First-principles data

Formula; Symmetry; Functional; Result; measured
ZrOsP; #189; PBEsol; "phonon-limited resistivity at 300 K along the best direction 76.37 μΩ cm; ratio of the highest to the lowest resistivity by direction 5.75; phonon-limited resistivity at 77 K by Ziman's formula 32.77 μΩ cm; rise of the phonon-limited resistivity with temperature at 300 K 0.36 % per K; Drude lifetime of the electrons at 300 K 2.9 fs; plasma energy in PBEsol 3.14 eV"; -
Na2TaN2; #164; PBEsol; "phonon-limited resistivity at 300 K along the best direction 15.57 μΩ cm; ratio of the highest to the lowest resistivity by direction 16.50; phonon-limited resistivity at 77 K by Ziman's formula 2.99 μΩ cm; rise of the phonon-limited resistivity with temperature at 300 K 0.43 % per K; Drude lifetime of the electrons at 300 K 23.8 fs; plasma energy in PBEsol 3.01 eV"; -
KBa3Ge4; #44; r2SCAN; "phonon-limited resistivity at 300 K along the best direction 52.31 μΩ cm; ratio of the highest to the lowest resistivity by direction 40.81; phonon-limited resistivity at 77 K by Ziman's formula in r2SCAN 25.99 μΩ cm; rise of the phonon-limited resistivity with temperature at 300 K in r2SCAN 0.347 % per K; Drude lifetime of the electrons at 300 K in r2SCAN 16.4 fs; plasma energy in r2SCAN 1.51 eV"; -
NiAs-type ScTe; P63/mmc; PBEsol; "phonon-limited resistivity at 300 K along the best direction 34.92 μΩ cm; ratio of the highest to the lowest resistivity by direction 1.60; phonon-limited resistivity at 77 K by Ziman's formula 8.07 μΩ cm; rise of the phonon-limited resistivity with temperature at 300 K 0.357 % per K; Drude lifetime of the electrons at 300 K 10.1 fs; plasma energy in PBEsol 3.23 eV"; -
Pd3CdPbS2; #166; PBEsol; "phonon-limited resistivity at 300 K along the best direction 36.16 μΩ cm; ratio of the highest to the lowest resistivity by direction 1.07; phonon-limited resistivity at 77 K by Ziman's formula 7.60 μΩ cm; rise of the phonon-limited resistivity with temperature at 300 K 0.35 % per K; Drude lifetime of the electrons at 300 K 15.4 fs; plasma energy in PBEsol 2.93 eV"; -
tetragonal tungsten silicide; -; r2SCAN; "phonon-limited resistivity at 300 K along the best direction 8.19 μΩ cm; ratio of the highest to the lowest resistivity by direction 1.46; phonon-limited resistivity at 77 K by Ziman's formula in r2SCAN 0.98 μΩ cm; rise of the phonon-limited resistivity with temperature at 300 K in r2SCAN 0.41 % per K; Drude lifetime of the electrons at 300 K in r2SCAN 63.8 fs; plasma energy in r2SCAN 2.72 eV"; plasma energy = 1.7 eV (in the basal plane, optical)
TaIn5S2; P-6m2; PBEsol; "phonon-limited resistivity at 300 K along the best direction 18.65 μΩ cm; ratio of the highest to the lowest resistivity by direction 3.70; phonon-limited resistivity at 77 K by Ziman's formula 5.53 μΩ cm; rise of the phonon-limited resistivity with temperature at 300 K 0.34 % per K; Drude lifetime of the electrons at 300 K 5.5 fs; plasma energy in PBEsol 6.00 eV"; -
CaAg5P; P4/nmm; r2SCAN; "phonon-limited resistivity at 300 K along the best direction 6.66 μΩ cm; ratio of the highest to the lowest resistivity by direction 21.30; phonon-limited resistivity at 77 K by Ziman's formula in r2SCAN 1.78 μΩ cm; rise of the phonon-limited resistivity with temperature at 300 K in r2SCAN 0.353 % per K; Drude lifetime of the electrons at 300 K in r2SCAN 33.1 fs; plasma energy in r2SCAN 3.89 eV"; -